With DFT-PBEsol, we obtain for monoclinic AuInSe4 in #12 a lowest optical phonon frequency at Γ (imaginary shown as negative) of -118.4 cm-1. Calculations on tetragonal HfNi2Si2 in #139 with HISS yield a lowest optical phonon frequency at Γ (imaginary shown as negative) of 149.1 cm-1.